DFT results

1. RbSrFe₃O₆ [P2₁]: r²SCAN+U total magnetic moment per atom 0.00 μB/atom
2. PrZn₃WN₅ [P6₃mc]: r²SCAN (remark: 4f moments left out) total magnetic moment per atom 0.00 μB/atom
3. Fe₇Mo₃O₁₈ [Cmmm]: r²SCAN+U total magnetic moment per atom 0.14 μB/atom
4. TaNiSn [F-43m]: r²SCAN total magnetic moment per atom 0.00 μB/atom
5. MgNb₂N₄ [P4₁22]: r²SCAN total magnetic moment per atom 0.00 μB/atom
6. Au₂HfO₅ [Fdd2]: r²SCAN total magnetic moment per atom 0.00 μB/atom
7. ZnRh₂SiS₆ [Imma]: r²SCAN+rVV10 total magnetic moment per atom 0.00 μB/atom
8. Ca₂Os₂O₇ [P3₁21]: r²SCAN total magnetic moment per atom 0.00 μB/atom
9. CaRhAl [Pnma]: r²SCAN total magnetic moment per atom 0.00 μB/atom
10. Na₂Se₂O₇ [P1̄]: HSE06 total magnetic moment per atom 0.00 μB/atom
11. Cu₂Ru₂O₅ [P1̄]: r²SCAN total magnetic moment per atom 0.10 μB/atom
12. InGeSi [P2/m]: r²SCAN total magnetic moment per atom 0.00 μB/atom
13. Na4MgIn2TiS8 [C2/m]: HSE06 total magnetic moment per atom 0.00 μB/atom
14. Cu₂SnO₅ [P6₃/mmc]: r²SCAN+rVV10 total magnetic moment per atom 0.00 μB/atom
15. TiPt3Sb5 [P1]: r²SCAN+rVV10 (remark: the magnetic order is undecided) total magnetic moment per atom 0.01 μB/atom
16. Tl2BaGeTe4 [P-421c]: r²SCAN total magnetic moment per atom 0.00 μB/atom
17. Na₄Cd₂SnSiS₈ [P1]: r²SCAN+rVV10 total magnetic moment per atom 0.00 μB/atom
18. orthorhombic antiperovskite Ca₃SiO [Pnma]: r²SCAN total magnetic moment per atom 0.00 μB/atom
19. Ga₂Se₃ [P3m1]: r²SCAN+rVV10 total magnetic moment per atom 0.00 μB/atom
20. La₂MnIrN₄ [P4/mmm]: r²SCAN total magnetic moment per atom 0.00 μB/atom
21. Zn₂Ti₂O₅ [P2/m]: r²SCAN+U (remark: the magnetic order is undecided) total magnetic moment per atom 0.14 μB/atom
22. Cu₄ZrO₄ [P1̄]: r²SCAN total magnetic moment per atom 0.00 μB/atom
23. Sr5B2C4 [P4/m]: r²SCAN+rVV10 total magnetic moment per atom 0.02 μB/atom
24. Y₂Mn₃P₄ [P6₃/mmc]: r²SCAN+rVV10 total magnetic moment per atom 0.69 μB/atom